Decohesion at a (100) layer of cadmium atoms substituting for copper in cubic copper (space group #225) (cadmium sheet concentration 3.92/nm², equivalent to 1 in every 4 primitive planar cells, neutral supercell, split at an interlayer distance of 1.79 Å) was studied in RPBE on rescaled r²SCAN geometries (remark: not checked against measurements), where its energy per unit cross-sectional area to cleave into two relaxed surfaces equals 1.956 J/m^2.